Q: What does RPBE//rev-vdW-DF2 give for the reaction IrCp(CO)2* → Ir(CO)2* + (Cp)* on Ir(111) precovered with 1.2 (Cp) per nm² (simulation cell of 1.61 nm² in the surface plane)?
A: The apparent activation barrier, referenced to the gas-phase reactant is -0.54 eV and the ΔETS relative to the clean surface (gas-phase reference for both) is 0.39 eV.

Task: estimate the RPBE//rev-vdW-DF2 result for the reaction SiH3CH3* → CH3* + SiH3* on Si-terminated NbSi2(10-12) precovered with 13.7 Si per nm² (1.53 nm² cell) (remark: the layer has a lower arrangement that the search missed).
Answer: apparent activation barrier, referenced to the gas-phase reactant 2.09 eV

Task: estimate the RPBE//rev-vdW-DF2 result for SiH₃N(CH₃)₂* → SiH₂N(CH₃)₂* + H* on δ-Ni₂Si(100) (b < a < c), Ni-terminated, 13.4 Si nm⁻² precoverage (simulation cell of 1.05 nm² in the surface plane) (remark: the surface itself rearranges).
Answer: apparent activation barrier, referenced to the gas-phase reactant 0.65 eV

Q: What does rev-vdW-DF2 give for the formation of SiHCl₂* and H* from SiH₂Cl₂* on the Ni/Si-terminated NiSi(111) slab with CO preadsorbed at a surface density of 8.6 nm⁻² (simulation cell of 1.16 nm² in the surface plane) (remark: this method missed its lab check on clean surfaces' barriers; the barrier may be too high, as the path starts above the reactants' lowest state)?
A: The apparent activation barrier, referenced to the gas-phase reactant is 1.01 eV and the ΔETS relative to the clean surface (gas-phase reference for both) is 1.22 eV.

Task: estimate the r2SCAN+rVV10//rev-vdW-DF2 result for the reaction (CH3)2NNH2* → N(CH3)2* + NH2* on Rh(111) precovered with 1.9 (MeCp) per nm² (simulation cell of 1.57 nm² in the surface plane) (remark: the same calculation in rev-vdW-DF2 missed its lab check on clean surfaces' barriers; any barrier to entering the layer is left out; the slab's lower magnetic state isn't used).
Answer: apparent activation barrier, referenced to the gas-phase reactant -1.06 eV

Task: estimate the r2SCAN+rVV10//rev-vdW-DF2 result for the reaction AlH3(N(CH3)3)* → AlH3* + N(CH3)3* on Al-terminated Al3Ti(110) precovered with 7.1 Br per nm² (simulation cell of 1.4 nm² in the surface plane) (remark: the same calculation in rev-vdW-DF2 missed its lab check on clean surfaces' barriers; the surface itself rearranges; the layer rearranges into a lower form than its reference; the search may have missed a lower arrangement of the layer; may include a further rebuilding of the surface; only an estimate, as no saddle converged).
Answer: apparent activation barrier, referenced to the gas-phase reactant 0.25 eV and ΔETS relative to the clean surface (gas-phase reference for both) 1.23 eV

Task: estimate the rev-vdW-DF2 result for the reaction AlH3(N(CH3)3)* → AlH3* + N(CH3)3* on Al/Ni-terminated NiAl(110) precovered with 2.4 dmap per nm² (1.64 nm² cell, dmap: 1-dimethylamino-2-propoxide) (remark: this method missed its lab check on clean surfaces' barriers; the layer has a lower arrangement that the search missed; the barrier may be far too high, as the path may not begin at the reactant's lowest pose; any barrier to entering the layer is left out).
Answer: apparent activation barrier, referenced to the gas-phase reactant -0.85 eV

Q: What does RPBE//rev-vdW-DF2 give for the reaction Ru(CO)4* → Ru(CO)3* + CO* on Ru(0001) precovered with 7.9 NH per nm² (1.02 nm² cell) (remark: the layer rearranges into a higher form than its reference, and a lower one may exist; the top lies below the separated reactants or products)?
A: The apparent activation barrier, referenced to the gas-phase reactant is -1.10 eV.

Q: What does r2SCAN+rVV10//rev-vdW-DF2 give for the reaction AlCl3* → AlCl2* + Cl* on Al-terminated γ-TiAl(110) precovered with 6.6 I per nm² (1.37 nm² cell) (remark: the same calculation in rev-vdW-DF2 missed its lab check on clean surfaces' barriers; the barrier may be far too high, as the path may not begin at the reactant's lowest pose; the surface itself rearranges; may include a further rebuilding of the surface; any barrier to entering the layer is left out; the slab's lower magnetic state isn't used)?
A: The apparent activation barrier, referenced to the gas-phase reactant is 0.07 eV.

Q: What does rev-vdW-DF2 give for the reaction Ti(N(CH3)2)3(Cp)* → Ti(N(CH3)2)2(Cp)* + N(CH3)2* on Si-terminated C54-TiSi2(111) precovered with 8.8 Cl per nm² (simulation cell of 1.82 nm² in the surface plane) (remark: this method missed its lab check on clean surfaces' barriers; the surface itself rearranges; counts from the reactant's rearranged layer; the top may be too high, as its layer is in a higher form than the reactant's; may include a further rebuilding of the surface; any barrier to entering the layer is left out)?
A: The apparent activation barrier, referenced to the gas-phase reactant is 0.15 eV.

Task: estimate the optB88-vdW//rev-vdW-DF2 result for the reaction CH3CH2I* → CH2CH2I* + H* on Mo(110) precovered with 1.7 C6H6 per nm² (1.75 nm² cell) (remark: the same calculation in rev-vdW-DF2 missed its lab check on clean surfaces' barriers; any barrier to entering the layer is left out; the saddle is mainly another motion than the bond's breaking; a reactant or product has no intact minimum; further bonds break past the saddle).
Answer: apparent activation barrier, referenced to the gas-phase reactant -1.33 eV

Task: estimate the r2SCAN+rVV10//rev-vdW-DF2 result for the surface step AlH(CH₃)₂(ads) → AlH(CH₃)(ads) + CH₃(ads) on Al/Ir-terminated IrAl(110) with a preadsorbed F coverage of 9.8 nm⁻² (simulation cell of 1.02 nm² in the surface plane) (remark: the same calculation in rev-vdW-DF2 missed its lab check on clean surfaces' barriers; the layer has a lower arrangement that the search missed; the saddle has no imaginary mode on a rigid slab; the surface itself rearranges; the layer rearranges into a higher form than its reference, and a lower one may exist; the search may have missed a lower arrangement of the layer; may include a further rebuilding of the surface).
Answer: apparent activation barrier, referenced to the gas-phase reactant -4.44 eV

Q: What does r2SCAN+rVV10//rev-vdW-DF2 give for the reaction Al(CH3)2Cl* → Al(CH3)2* + Cl* on Al-terminated θ-CuAl2(001) precovered with 2.2 Me-amd per nm² (1.83 nm² cell, Me-amd: N,N'-dimethylacetamidinate) (remark: the same calculation in rev-vdW-DF2 missed its lab check on clean surfaces' barriers; the layer has a lower arrangement that the search missed; counts from the reactant's rearranged layer; the top may be too high, as its layer is in a higher form than the reactant's)?
A: The apparent activation barrier, referenced to the gas-phase reactant is -1.29 eV.

Task: estimate the optB88-vdW//rev-vdW-DF2 result for the reaction WO2Cl2* → WOCl2* + O* on Si-terminated tetragonal WSi2(112) precovered with 7.2 H per nm² (1.24 nm² cell) (remark: the same calculation in rev-vdW-DF2 missed its lab check on clean surfaces' barriers).
Answer: apparent activation barrier, referenced to the gas-phase reactant -1.74 eV and ΔETS relative to the clean surface (gas-phase reference for both) 0.20 eV

Task: estimate the RPBE//rev-vdW-DF2 result for the reaction CoCl2* → CoCl* + Cl* on Al/Co-terminated CoAl(110) precovered with 5.5 C2H5 per nm² (0.91 nm² cell) (remark: the saddle has no imaginary mode on a rigid slab; the layer rearranges into a higher form than its reference, and a lower one may exist; the search may have missed a lower arrangement of the layer; the top lies below the separated reactants or products).
Answer: apparent activation barrier, referenced to the gas-phase reactant -0.22 eV

Q: What does r2SCAN+rVV10//rev-vdW-DF2 give for MoOCl₄* → MoOCl₃* + Cl* on I-precovered, Si-terminated tetragonal MoSi₂(112) (5.6 I/nm²) (simulation cell of 1.24 nm² in the surface plane) (remark: the same calculation in rev-vdW-DF2 missed its lab check on clean surfaces' barriers; the surface itself rearranges; the layer rearranges into a higher form than its reference, and a lower one may exist; the search may have missed a lower arrangement of the layer; any barrier to entering the layer is left out)?
A: The apparent activation barrier, referenced to the gas-phase reactant is -1.78 eV.

Task: estimate the RPBE//rev-vdW-DF2 result for the elementary step Al(C₂H₅)₃* ⟶ Al(C₂H₅)₂* + C₂H₅* on Al₃Ta(110) (Al termination) precovered with 7.2 CH₃/nm² (simulation cell of 1.4 nm² in the surface plane) (remark: the layer has a lower arrangement that the search missed; only an estimate, as no saddle converged).
Answer: apparent activation barrier, referenced to the gas-phase reactant 3.42 eV

Task: estimate the rev-vdW-DF2 result for the surface reaction Al(CH₃)₂Cl* → Al(CH₃)₂* + Cl* over Al-terminated RuAl(100) with a preadsorbed ethylcyclopentadienyl density of 2.5 per nm² (simulation cell of 1.61 nm² in the surface plane) (remark: this method missed its lab check on clean surfaces' barriers; the saddle has no imaginary mode on a rigid slab; the layer rearranges into a higher form than its reference, and a lower one may exist; the search may have missed a lower arrangement of the layer; any barrier to entering the layer is left out).
Answer: apparent activation barrier, referenced to the gas-phase reactant -0.46 eV

Task: estimate the rev-vdW-DF2 result for the reaction Si3H8* → SiH3SiH2* + SiH3* on Ru/Si-terminated CsCl-type RuSi(110) precovered with 2.1 tmm per nm² (0.97 nm² cell, tmm: trimethylenemethane) (remark: this method missed its lab check on clean surfaces' barriers; the barrier may be far too high, as the path may not begin at the reactant's lowest pose; the layer rearranges into a higher form than its reference, and a lower one may exist).
Answer: apparent activation barrier, referenced to the gas-phase reactant -1.57 eV

Task: estimate the r2SCAN+rVV10//rev-vdW-DF2 result for Rh(CH₂CHCH₂)(CO)₂* ⟶ Rh(CO)₂* + CH₂CHCH₂* on Al/Rh-terminated RhAl(110) with a C₂H₅ areal density of 4.0 per nm² (simulation cell of 1.01 nm² in the surface plane) (remark: the same calculation in rev-vdW-DF2 missed its lab check on clean surfaces' barriers; DFT didn't follow the whole path).
Answer: apparent activation barrier, referenced to the gas-phase reactant -1.39 eV and ΔETS relative to the clean surface (gas-phase reference for both) 1.42 eV

Q: What does r2SCAN+rVV10//rev-vdW-DF2 give for the reaction Pt(CH2CHCH2)2* → Pt(CH2CHCH2)(CH2CHCH)* + H* on Si-terminated PtSi(011) (axes b < a < c) precovered with 3.8 CH2CHCH2 per nm² (simulation cell of 1.58 nm² in the surface plane) (remark: the same calculation in rev-vdW-DF2 missed its lab check on clean surfaces' barriers; the layer rearranges into a higher form than its reference, and a lower one may exist; any barrier to entering the layer is left out)?
A: The apparent activation barrier, referenced to the gas-phase reactant is -0.77 eV.

Q: What does RPBE//rev-vdW-DF2 give for the reaction Si2Cl6* → SiCl2SiCl3* + Cl* on Si-terminated IrSi(011) (axes b < a < c) precovered with 5.1 F per nm² (1.57 nm² cell) (remark: the saddle has no imaginary mode on a rigid slab)?
A: The apparent activation barrier, referenced to the gas-phase reactant is 3.05 eV.